DFT results

[HSE06 on r²SCAN geometries] aluminum arsenide (F-43m, #216), interstitial Zn at the core of the 90° Shockley partial dislocation with Al core atoms, Burgers vector 1/6⟨112⟩, line along ⟨110⟩, glide plane (111), core structure: glide set, with the double-period reconstruction, one defect per 16.1 Å of line (remark: not checked against measurements; includes the potential of a charged line, which depends on the cell): ε(+2/0) − E_VBM,bulk at the core = 1.52 eV